crystal & functional & remark & result \\
\hline
a-Ta$_{0.55}$Hf$_{0.45}$O$_x$ & r2SCAN+rVV10 & a learned potential made the glass & density (d) 8.317 g cm⁻³; elastic modulus 113 GPa; average cation coordination number 5.96; average bond length d$_{avg}$ 2.026 Å; energy of formation -3.32 eV atom⁻¹ \\
a-Al$_{0.36}$Y$_{0.34}$Zr$_{0.3}$O$_x$ & r2SCAN+rVV10 & a learned potential made the glass & density (d) 4.625 g cm⁻³; elastic modulus 134 GPa; average cation coordination number 5.71; average bond length d$_{avg}$ 2.102 Å; energy of formation -3.58 eV atom⁻¹ \\
amorphous Si59B16P14Li11 oxide & r2SCAN+rVV10 & a learned potential made the glass & density (d) 2.218 g cm⁻³; elastic modulus 54.7 GPa; average cation coordination number 3.82; average bond length d$_{avg}$ 1.614 Å; energy of formation -2.75 eV atom⁻¹ \\
a-Zr$_{0.61}$Al$_{0.31}$Hf$_{0.08}$O$_x$ & r2SCAN with HSE06's shift & a learned potential made the glass & theoretical band gap energy by the Tauc method 5.22 eV; index of refraction at 633 nm 2.066 \\